Ba2TaO4 (space group I4/mmm), (001) surface, 19.9 Å film by HISS => calculated E$_{gap}$ 0.00 eV
Y6IrO12 (space group R-3), neutral O interstitial, 38-atom cell by DFT-LDA => net spin magnetic moment per cell 6 μB, largest local magnetic moment (spin contribution) 1.458 μB